Task: estimate the r2SCAN+rVV10 result for the (110) surface of alpha-Sn (space group Fd-3m) (9.4 Å film, hydrogen-capped).
Answer: E_vac − E_CBM 4.10 eV